Calculated properties

bare Ru(0001) surface, reaction [C6H5S]* + HfCp(NMe2)3 → NMe2* + [C6H5S]Hf(C5H5)(NMe2)2* (HfCp(NMe2)3 = (cyclopentadienyl)tris(dimethylamido)hafnium) at a full inhibitor layer of benzenethiol (bound by PhSH → C6H5S* + ½ H2; 1.9 per nm²), 1.57 nm² supercell | r2SCAN+rVV10 (remark: an unconfirmed saddle) | atoms-in-molecules (AIM) charge of the reacting Ru atom at the transition state: 0.10 e | atoms-in-molecules (AIM) charge of the reacting S atom at the transition state: -0.40 e | atoms-in-molecules (AIM) charge of the reacting Hf atom at the transition state: 2.32 e | atoms-in-molecules (AIM) charge of the reacting N atom at the transition state: -1.14 e